- GaIn3P4 [P-43m, cubic]: WC (remark: doubtful: it includes the strain energy of another functional's geometry) enthalpy of mixing ΔH_mix from the F-43m end members InP and GaP 16.12 meV/atom
- CuAu-type GaInP2: LDA enthalpy of mixing ΔH_mix from the F-43m end members InP and GaP 19.24 meV/atom